Calculated properties

| formula | space group | system | functional | result |
|---|---|---|---|---|
| h-BN | P63/mmc | Se on N's site | r2SCAN+rVV10 | number of unpaired electrons (q = +1) 0.0; number of unpaired electrons (q = 0) 1; number of unpaired electrons (q = -1) 0.0; m<sub>loc</sub>(Se), q = 0, PAW-sphere projection 0.06 μ_B |
| ZnInGaO4 | R3m | Cr on Ga's site | r2SCAN | number of unpaired electrons (q = +3) 0.0; number of unpaired electrons (q = +2) 1; number of unpaired electrons (q = +1) 2; number of unpaired electrons (q = 0) 3; m<sub>loc</sub>(Cr), q = +2, PAW-sphere projection 1.08 μ_B; m<sub>loc</sub>(Cr), q = +1, PAW-sphere projection 1.83 μ_B |